DFT results

According to PET-OMat-S (machine-learned potential), Hg4ZnSeTe4 (space group R3m) has a formation energy per atom of -0.2 eV per atom.